Computed values

the transition state for diffusion of F into the Si-terminated ZrSi2(021) surface, axes c < a < b, the most weakly bound atom of an adsorbed layer of 4.9 F atoms/nm² (3 per cell), with the others left on the surface, between its most stable site on the surface and that up to 2.58 Å deep
functional: rev-vdW-DF2
remark: the saddle leads to a state with another adatom moved
largest displacement of a host atom (in the cell, from all its F atoms together): 0.84 Å
strain energy of the host lattice (in the cell, from all its F atoms together): 1.89 eV

Al8Mo3 (C2/m), interstitial carbon atom next to a vacant aluminum site, V_Al on Wyckoff 4i with nearest neighbor Mo at 2.55 Å, β = 101°
functional: PBEsol
remark: not checked against measurements
formation energy relative to that of C's most stable site (extreme Al-rich limit, where a native defect costs no energy): 1.17 eV
formation energy relative to that of C's most stable site (extreme Mo-rich limit, where a native defect costs no energy): 0.26 eV
formation energy relative to that of C's most stable site (chemical potentials midway between their two extremes): 0.72 eV

decomposition of SiH3CH3* to SiH2CH3* + H* over Ni/Si-terminated NiSi(111) in the presence of coadsorbed PF3 (2.6 nm⁻²), cell cross-section 1.16 nm^2
functional: r2SCAN+rVV10//rev-vdW-DF2
remark: not checked against measurements; the layer rearranges into a higher form than its reference, and a lower one may exist
reaction energy (each species adsorbed separately): -1.23 eV

CH2OH* → CH2* + OH* on Al/Ru-terminated RuAl(110)
functional: optB88-vdW//rev-vdW-DF2
remark: the same calculation in rev-vdW-DF2 missed its lab check
activation barrier from the adsorbed reactant: 0.17 eV